SnSb$_2$S$_2$Te$_2$, 2D form, at an in-plane biaxial strain of -0.5%
functional: PBE
remark: doubtful
electron affinity χ: 3.98 eV

trigonal MnFe$_2$Co [P3m1, trigonal], (11-20) surface, t$_{film}$ = 6.1 Å
functional: PBEsol
remark: doubtful
WF: 4.53 eV

wurtzite AlN [P6$_3$mc, hexagonal], (10-10) surface, t$_{film}$ = 10.8 Å
functional: PBEsol+D3(BJ)
remark: doubtful: it includes the strain energy of another functional's geometry
surface energy: 2.88 J/m^2

monoclinic ordered Ga$_{0.2}$Al$_{0.8}$As [Cm, monoclinic], (010) surface, t$_{film}$ = 8.0 Å
functional: PBEsol
surface energy: 0.77 J/m^2

W2MoS5Se [Cm], sheet, 2 layers
functional: HSE06@PBE
remark: doubtful
ionization potential: 5.65 eV

tetragonal GeSc$_2$Te$_4$ [I-4m2, tetragonal], (100) surface, t$_{film}$ = 11.7 Å
functional: PBEsol
ionization potential: 4.84 eV

trigonal NbSn$_2$S$_6$ [P-3m1, trigonal], Cl-on-S substitution (site 1 of 3), 1 out of 24
functional: LDA
remark: doubtful: it includes the strain energy of another functional's geometry
substitution energy: -0.33 eV

CdHgSe2 [P3m1]
functional: PBE
lattice parameter along the a axis: 4.413 Å
c lattice constant: 7.202 Å
D$_{calc}$: 6.439 g/cm³
mean nearest-neighbour distance: 2.698 Å
minimum distance between any two atoms: 2.691 Å